When Ba4Hg3Tl (space group I4/mmm) is calculated with r²SCAN, the barium electric field gradient (V<sub>zz</sub>) is -1.73 ×10²¹ V/m², the asymmetry parameter of the electric field gradient at Ba is 0.69, the size of the Ba NMR quadrupolar coupling C<sub>Q</sub> is 9.90 MHz and the highest zero-field quadrupole resonance frequency of the Ba nuclei is 5.33 MHz.

When intermetallic Co<sub>2</sub>Rh<sub>3</sub>Ir<sub>4</sub> (space group C2/m, No. 12) is calculated with r²SCAN, the Co 3d contribution to N(E<sub>F</sub>) in states per eV per Co atom is 1.08, the Rh 4d contribution to N(E<sub>F</sub>) in states per eV per Rh atom is 0.97 and the Ir 5d contribution to N(E<sub>F</sub>) in states per eV per Ir atom is 0.95.

When Na<sub>5</sub>TcO<sub>4</sub>F<sub>2</sub> (space group Amm2, No. 38) is calculated with r2SCAN shifted to the HSE06 gap, the long-wavelength limit of the optical refractive index n<sub>∞</sub> is 1.65, the high-frequency dielectric constant ε<sub>∞</sub> is 2.73, the refractive index n (λ = 589 nm) is 1.70, the zero-frequency electronic birefringence Δn(0) is 0.056, the birefringence at 589 nm is 0.081 and the Abbe value is 15.

We ran r²SCAN on intermetallic TiAu<sub>4</sub>Al (space group Cmmm, No. 65) and found that its formation energy from the elements is -0.4 eV/atom.